First-principles data

Compound, Symmetry, Case, Method, Remark, Highest zone-center phonon [cm-1]
InSbTeO6, P312, -, r²SCAN, without LO-TO splitting, 665
ordered Si₀.₅Ge₀.₁₂₅Sn₀.₃₇₅, Cm, "uniaxial [100] strain of -3%, laterally clamped", SevenNet-l3i5 (machine-learned potential), without LO-TO splitting, 435
Ti₂PtNiGe₂ (titanium platinum nickel germanide), R3m, -, HSE06, without LO-TO splitting, 306
intermetallic MgHfAu₂, Fm-3m, -, PET-OMAD-S (machine-learned potential), without LO-TO splitting, 242
CdSiAs₂, P-4m2, -, r²SCAN, without LO-TO splitting, 422
Ta₂Se₃ (tantalum selenide), P2₁/m, under biaxial strain of +2.4% in the (100) plane, r²SCAN, without LO-TO splitting, 273
BaNi₂Ge₂O₇, I4/mmm, -, r²SCAN, not the ground state; without LO-TO splitting, 691
intermetallic Pd₂AuIn₂, P3m1, -, PET-OMat-S (machine-learned potential), without LO-TO splitting, 189